Computed values

O vacancy with 2 of its neighboring O swapped for 2 N, near the a-SiO₂/a-InGaZnO₄ interface, 3.3 angstroms inside the InGaZnO₄ (amorphous) from interface 1; TASK (remark: one site in one model; a metastable level in HSE06; includes a wider rearrangement of the stack; an unsure charge correction; the same calculation in HSE06 missed its lab check); E(+4/+3) − EV, with EV of amorphous InGaZnO₄: 1.34 eV
Cu(Me-amd) adsorbed on Al-terminated θ-CuAl2(001) precovered with 2.2 Me-amd per nm², 1.83 nm² cell, Me-amd: N,N'-dimethylacetamidinate; r²SCAN+rVV10//rev-vdW-DF2 (remark: the same calculation in rev-vdW-DF2 missed its lab check on clean surfaces; the surface itself rearranges; it may split as it lands; an adsorbed state may be short-lived; the layer has a lower arrangement that the search missed; the clean surface's cell may differ in width); change in adsorbate binding energy from the clean surface (positive = weakened, negative = strengthened): 0.00 eV
polar orthorhombic (Pca21) Hf0.25Zr0.75O2 with Ca on 6.25% of the cation sites and compensating vacancies on 3.12% of the O sites, stress-free, one quasi-random Zr23Hf7Ca2O62 cell; DFT (LDA) (remark: not checked against measurements); ε∞ (mean): 5.26
amorphous In-Ga mixed oxide with a molar In-to-Ga ratio of 1:2, O atom (of a hydroxyl; neighbours Ga at 1.87 Å (which has 5 O), In at 2.18 Å (6 O); H at 0.984 Å; 0.98 Å from the defect) at interstitial H (charge +1; as a hydroxyl; nearest metals Ga at 2.5 Å, Ga at 2.6 Å, In at 2.7 Å, Ga at 2.7 Å and In at 2.9 Å), broadening of 1 eV, energy axis shifted so the ZnO peak matches experiment; r²SCAN with half a core hole (remark: such values missed their lab check; a learned potential made the glass; includes a lasting rearrangement of the glass); onset energy of the oxygen K-edge NEXAFS spectrum at the 0.25 Mb level: 533.70 eV; normalized first moment of the O K-edge XAS spectrum over 528–548 eV: 540.75 eV; O K-edge XANES peak energy (peak 1 of 3): 536.9 eV; O K-edge XAS peak position (peak 2 of 3): 541.7 eV; oxygen K-edge NEXAFS peak position (3rd peak out of 3): 543.5 eV
interstitial Ge in amorphous SiOCN containing 11% H, averaged over the lowest-energy site in each cell; r²SCAN+rVV10 on r²SCAN geometries (remark: not checked against measurements; the glass is a bond-switching model); trap level Et − Ev (+2/0): 1.18 eV
ZnInGaO₄ (R3m), B interstitial, ordered model, q = +3, n_def = 1×10²⁰ cm⁻³, without phonon-carrier scattering; HSE06 (partly with r²SCAN force constants) + T-matrix and Boltzmann transport (remark: the same calculation in r2SCAN missed its lab check on dopants that give free carriers; the defect's scattering is probably a little low; the real, disordered material conducts heat much less well); ⟨τph-def⁻¹⟩ at 0.5 THz (IFC perturbation only): 0.23 ns⁻¹; ⟨τph-def⁻¹⟩ at 1 THz (IFC perturbation only): 5.0 ns⁻¹; ⟨τph-def⁻¹⟩ at 1.5 THz (IFC perturbation only): 52 ns⁻¹; ⟨τph-def⁻¹⟩ at 2 THz (IFC perturbation only): 190 ns⁻¹; ⟨τph-def⁻¹⟩ at 3 THz (IFC perturbation only): 110 ns⁻¹; ⟨τph-def⁻¹⟩ at 4 THz (IFC perturbation only): 140 ns⁻¹
homogeneous gas reaction AlF₃ + GeH₂ → Al(GeH₂F)F₂ (bond insertion); CCSD(T)//ωB97X-D3(BJ) (remark: a species has a lower isomer); ΔH of reaction at 298 K: -57.4 kJ/mol
ZrSSe (Se/Zr/S, bottom to top) atop monolayer SnSe₂, AbC CaB stacking, sites labeled bottom to top, uppercase for anions and lowercase for cations, strained to the same lattice parameter; DFT (LDA) (remark: not checked against measurements); ΔE_stack vs. AbC AbC: 90.88 meV per unit cell; interlayer separation measured between the facing planes of atoms: 3.530 Å; potential step ΔV (upper minus lower vacuum): -92.7 mV
VSi2 (P6222), C40 structure, in tension along [10-10], other stresses relaxed; DFT-r2SCAN; minimum phonon frequency over q-points commensurate with a small supercell at a tensile strain of 12.5% (excluding acoustic modes at Γ, imaginary given as negative): 3.19 THz
freestanding Hf₀.₅Zr₀.₅O₂ membrane with (111) faces and 6 cation layers, derived from the polar oIII polymorph (Pca2_1), polar axis c, Hf and Zr in alternate planes, with 1 × (OH⁻ added on the positive face and H⁺ added on the negative face), doped with 2 Gd for Hf and 1 O vacancy per 45 Å² cell, dopants in the outermost cation layer at the polarization's positive face; r²SCAN on r²SCAN+rVV10 geometries (remark: the same calculation in r2SCAN+rVV10 missed its lab check; includes a lasting rearrangement of the host; the doped film is only metastable with the dopants in the middle); segregation energy (mid-film reference, negative values favorable): -1.157 eV per Gd
atomic H adsorbed on Si-terminated MnP-type RhSi(011) (axes b < a < c) precovered with 12.6 H per nm², in-plane cell area 1.58 nm²; optB88-vdW//rev-vdW-DF2 (remark: the same calculation in rev-vdW-DF2 missed its lab check on clean surfaces); E_form (ref. H₂(g)): 0.15 eV; change in adsorbate binding energy from the clean surface (positive = weakened, negative = strengthened): 0.47 eV
hydroxylated hexagonal La₂O₃(0001) (10.0 OH/nm²), O atom (bonded to H and C, and to La of the surface; donating an H bond to O) of intact adsorbed acetylacetone (enol), θ = 0.83 nm⁻²; HSE06 ΔSCF on r²SCAN+rVV10 geometries (remark: its lab check passed, but had no case like this; one of several forms of this termination; the surface is metastable, as it has a lower form; the substrate's O line converged slowly; at best metastable, as a reacted form is lower; a bond of the surface opens; a little less sure, as it converged slowly); O 1s chemical shift referenced to the substrate's own O 1s line: 3.62 eV